{"formula": "In3Ag2Co2Sb3", "sg": "P3m1, no. 156", "case": "2 GPa", "xc": "vdW-DF2", "volume [Å³ per atom]": 24.6}
{"formula": "CaCu4In2Sn", "sg": "R-3m", "xc": "HSE06 hybrid DFT", "D(E) averaged from about 0.2 eV below to about 0.2 eV above E_F [states/eV per atom]": 0.340}
{"formula": "V4N3", "sg": "R-3m, no. 166", "xc": "GFN1-xTB (tight binding)", "volume [Å³ per atom]": 9.0}
{"formula": "Nb5Mn", "sg": "P4/mmm, no. 123", "xc": "optB88-vdW", "D(E) averaged from about 0.2 eV below to about 0.2 eV above E_F [states/eV per atom]": 0.963}